Formula & Symmetry & Functional & Remark & κ_lat anisotropy ratio (max/min) at 300 K from BTE calculations using r2SCAN with a Hubbard U correction & Smallest principal value of the lattice thermal conductivity tensor at 300 K from the Boltzmann transport equation with r²SCAN+U [W m⁻¹ K⁻¹] & Orientation-averaged phonon thermal conductivity at T = 300 K from r²SCAN+U Boltzmann transport calculations [W m⁻¹ K⁻¹] \\
\hline
Ti4Ni15O24 & #164 & Boltzmann equation in r2SCAN+U & without scattering by spins & 1.08 & 14.69 & 15.43 \\
V2Ti3O9 & #15 & Boltzmann equation in r2SCAN+U & without scattering by spins & 1.09 & 6.36 & 6.57 \\